Crystal & Symmetry & Method & Result \\
\hline
Be2GeSiN4 & Pc & DFT (r2SCAN) & atomic volume 8.8 A^3/atom \\
Al₂₄Sc₇LuN₃₂ & #35 & r²SCANh & formation enthalpy -1.57 eV atom⁻¹ \\